| Crystal | Symmetry | System | Functional | Remark | Result |
|---|---|---|---|---|---|
| YRh₂GaGe | No. 129 | - | PBEsol | - | calculated energy band gap 0.00 eV |
| Ca₂VInAl₂S₈ | No. 111 | - | r2SCAN+rVV10 | doubtful | electron band mass 1.33 m_0 |
| Li₁₀Zn₄O₉ | No. 137 | +1% biaxial strain in the (001) plane | r2SCAN+D3(BJ)-ATM | - | atomic volume 9.4 Å^3/atom |
| TiSnPt10P2 | I4/mmm | - | r2SCAN | - | density 16.60 g/cc; mean NN distance 2.548 Å; lattice parameter a 5.600 Å; lattice constant c 13.91 Å; average Sn-site bond length (12 nearest neighbors) 2.844 Å |
| Mo4Fe | I4/m | - | r2SCAN-L | - | DOS within ~0.2 eV of E_F 0.750 states/eV per atom; spin polarization near the Fermi level 16.88 %; maximum local spin moment 2.391 μB |
| NaCl-type MoN | - | - | RPA@r2SCAN | - | ΔE (vs. P63/mmc phase) 350.6 meV/atom |
| MgVN₂ | No. 166 | no spin | HSE06 | - | calculated energy band gap 0.00 eV |
| CuCrO₄ | No. 63 | +1.6% uniaxial strain along [100] | HLE17 | - | net magnetic moment μ 0.17 μB/atom |
| C5H5BrClN | Pca21 | at 1 GPa | PBEsol+D3 | - | electron band mass 3.95 m_0 |
| Li₂MgSnS₄ | No. 82 | - | mBEEF | doubtful: it includes the strain energy of another functional's geometry | ΔH_f -1.22 eV atom⁻¹ |
| Zn₅In₂S₈ | No. 119 | - | PBEsol | without LO-TO splitting | highest phonon wavenumber at q = 0 (without LO–TO splitting) 337 cm^-1 |
| Ga₆PAs₅ | No. 5 | - | PBEsol | - | lowest zone-center optical phonon frequency (negative if imaginary) 75.26 cm^-1 |
| ZrMo₂O₈ | No. 12 | - | HSE06+D3(BJ) | - | calculated energy band gap 4.32 eV |
| Ag6AsPO8 | R3 | - | LC-ωPBE | - | calculated lowest direct band-gap energy E_dir 7.327 eV |
| NaFeO6I | P312 | at 5 GPa | M08-SO | - | E_onset (α = 10 μm⁻¹) 6.229 eV; reflectance (589 nm) 8.684 %; real refractive index (589 nm) 1.836; k at 589 nm 0.000; real refractive index (193 nm) 2.247; k at 193 nm 0.397 |
| stannite-type CuMn₂InSe₄ | No. 121 | +1% uniaxial strain along [110], other dimensions held | r2SCAN | - | calculated lowest direct band-gap energy E_dir 1.152 eV |